Calculated properties

- calcium orthosilicate (P21/c): a learned potential, harmonic, on a structure that the potential relaxed and DFT didn't lowest optical phonon at Γ (negative if imaginary) by a learned potential 69 cm⁻¹, highest phonon at Γ without the LO shift by a learned potential 1075 cm⁻¹, lowest phonon among the waves that double the cell (negative if imaginary) by a learned potential -49 cm⁻¹, most imaginary phonon (negative, or 0 if there is none) by a learned potential -49 cm⁻¹, top of the phonon spectrum by a learned potential 1088 cm⁻¹
- Bi2Pd3Cs (P-3m1): a learned potential, harmonic, on a structure that the potential relaxed and DFT didn't lowest optical phonon at Γ (negative if imaginary) by a learned potential 52 cm⁻¹, highest phonon at Γ without the LO shift by a learned potential 187 cm⁻¹, lowest phonon among the waves that double the cell (negative if imaginary) by a learned potential -6 cm⁻¹, most imaginary phonon (negative, or 0 if there is none) by a learned potential -6 cm⁻¹, top of the phonon spectrum by a learned potential 187 cm⁻¹
- Na5C2H3Cl5 (P2/m): a learned potential, harmonic, on a structure that the potential relaxed and DFT didn't lowest optical phonon at Γ (negative if imaginary) by a learned potential 15 cm⁻¹, highest phonon at Γ without the LO shift by a learned potential 3053 cm⁻¹, lowest phonon among the waves that double the cell (negative if imaginary) by a learned potential 4 cm⁻¹, most imaginary phonon (negative, or 0 if there is none) by a learned potential 0 cm⁻¹, top of the phonon spectrum by a learned potential 3055 cm⁻¹, mean phonon frequency by a learned potential 553 cm⁻¹
- rubidium lead trifluoride (Pnma): PET-MAD, harmonic (on a structure that the potential relaxed and DFT didn't) lowest optical phonon at Γ (negative if imaginary) by a learned potential 21 cm⁻¹, highest phonon at Γ without the LO shift by a learned potential 394 cm⁻¹, lowest phonon among the waves that double the cell (negative if imaginary) by a learned potential 13 cm⁻¹, most imaginary phonon (negative, or 0 if there is none) by a learned potential 0 cm⁻¹, top of the phonon spectrum by a learned potential 394 cm⁻¹, mean phonon frequency by a learned potential 131 cm⁻¹
- Li4OI2 (I4/mmm): PET-MAD, harmonic (on a structure that the potential relaxed and DFT didn't) lowest optical phonon at Γ (negative if imaginary) by a learned potential 63 cm⁻¹, highest phonon at Γ without the LO shift by a learned potential 575 cm⁻¹, lowest phonon among the waves that double the cell (negative if imaginary) by a learned potential 27 cm⁻¹, most imaginary phonon (negative, or 0 if there is none) by a learned potential 0 cm⁻¹, top of the phonon spectrum by a learned potential 643 cm⁻¹, mean phonon frequency by a learned potential 243 cm⁻¹
- Cu3Y3K4S8 (C2/m), element: Cu: PET-MAD, harmonic (on a structure that the potential relaxed and DFT didn't) lowest optical phonon at Γ (negative if imaginary) by a learned potential 26 cm⁻¹, highest phonon at Γ without the LO shift by a learned potential 389 cm⁻¹, lowest phonon among the waves that double the cell (negative if imaginary) by a learned potential 12 cm⁻¹, most imaginary phonon (negative, or 0 if there is none) by a learned potential 0 cm⁻¹, top of the phonon spectrum by a learned potential 395 cm⁻¹, mean phonon frequency by a learned potential 173 cm⁻¹